According to rSCAN, hexagonal Sc5AlN6 [P-6m2] (remark: doubtful: it includes the strain energy of another functional's geometry) has a ΔHf of -1.93 eV/atom.